{"compound": "orthorhombic O5TaV", "space_group": "Cmcm", "method": "DFT-PBEsol", "remark": "doubtful", "directionally averaged hole effective mass (harmonic mean) [m_0]": 2.249}